1. matlockite-type lead fluorobromide: r²SCAN shifted to the HSE06 gap real part of the refractive index at 589 nm with the electric field perpendicular to c 2.32, c-axis refractive index at 589 nm 2.12
2. orthorhombic gallium arsenate (GaAsO4) in C222_1: DFT (r2SCAN) effective electron mass in the a direction 0.46 m0, me* along b 0.47 m0, electron effective mass along the c axis 0.49 m0
3. rhombohedral Ra2CaC6O6N6 in R-3: DFT (r2SCAN) C-site Vzz 3.08 ×10²¹ V/m², C-site field-gradient asymmetry parameter 0.17, O-site Vzz 12.2 ×10²¹ V/m², O-site field-gradient asymmetry parameter 0.94, magnitude of the O quadrupole coupling constant 7.55 MHz, max. NQR freq. (O) 2.02 MHz
4. Th2Ni17-type Y2Ni17: DFT (r2SCAN) mean atoms-in-molecules (AIM) basin volume for Y 13.8 Å3, mean atoms-in-molecules (AIM) basin volume for Ni 12.1 Å3
5. orthorhombic Sr2PtP3 in Fmmm: DFT (r2SCAN) imaginary part of the interband dielectric function at 3 eV 11, imaginary part of the interband dielectric function at 5 eV 6.3
6. Sc4RhIr2Ga in R-3m: DFT (r2SCAN) real part ε1 of the complex permittivity for 633 nm light -3.8, absorptive part ε2 of the complex permittivity for 633 nm light 9.2
7. Ca4Sb2S in I-42d: hybrid DFT (HSE06) calculated band gap 1.76 eV
8. Y2FeRh2Ir2B4 in Fmmm: DFT (r2SCAN) stiffness coefficient c44 112 GPa, stiffness coefficient c55 107 GPa, stiffness coefficient c66 113 GPa
9. SrPdGe in P-6m2: DFT (r2SCAN) enthalpy of formation -0.73 eV atom⁻¹
10. orthorhombic Li2FeBr4 in Cmmm: r²SCAN+U maximum spin moment within an atomic sphere 3.64 Bohr magnetons
11. orthorhombic HfTa5 in Cmmm: DFT (r2SCAN) real part ε1 of the complex permittivity for 633 nm light -7.2, absorptive part ε2 of the complex permittivity for 633 nm light 7.0
12. orthorhombic RbLiThTe3 in Cmcm: r²SCAN+rVV10 B/G ratio 1.68, longitudinal sound velocity 2.77 km s⁻¹, transverse sound velocity 1.60 km s⁻¹, vm 1.77 km s⁻¹, θ_Debye 161 K, glass limit of κ_lat 0.31 W m⁻¹ K⁻¹
13. tetragonal BaAg2Ta2O7 in I4/mmm: DFT (r2SCAN) volume per atom 14.2 A^3/atom
14. hexagonal Sc3Pd2Zn3 in P-62m: DFT (r2SCAN) ħω_p 3.81 eV, Fermi velocity vF (rms) 4.06 ×10⁵ m/s, ρ·λ 15.2 ×10⁻¹⁶ Ω m², minimum plasma frequency 3.04 eV, highest plasma frequency ωp in any direction 5.01 eV, ρλ product along the best axis 9.61 ×10⁻¹⁶ Ω m²
15. hexagonal La2Al in P-62m: DFT (r2SCAN) μ0M 0.12 T, spin polarization at the Fermi level 70 %
16. orthorhombic Sc2MoC3 in Pbam: DFT (r2SCAN) occupation n_3d per Sc atom 1.8, EF-referenced center of mass of the occupied Sc 3d partial DOS -2.98 eV, occupation n_4d per Mo atom 5.0, EF-referenced center of mass of the occupied Mo 4d partial DOS -3.82 eV, occupation n_2p per C atom 3.3, EF-referenced center of mass of the occupied C 2p partial DOS -4.17 eV